Simulation summary

[DFT (r2SCAN)] titanium nitride (TiN), Y_Ti defect, substitution level 1/16 (remark: doubtful): substitution energy E_sub = 1.31 eV
[PET-MAD-S 1.6 (machine-learned potential)] HfTaSe2Te2 (No. 2), Te_Se× defect (next to 2 Hf and 1 Ta), 24-atom supercell, elemental reference states (remark: doubtful: it includes the strain energy of another functional's geometry): defect formation energy = 0.91 eV